Compound	Space group	Case	Theory	Remark	Result
AlCuSTe	Cc, No. 9	(010) face, 4.0 Å thick film	HSE06	-	specific surface energy 0.30 J/m²
Ni<sub>4</sub>PdPt<sub>3</sub>	P4mm, No. 99	(110) face, 3.8 Å thick film	r²SCAN	doubtful	work function φ 5.22 eV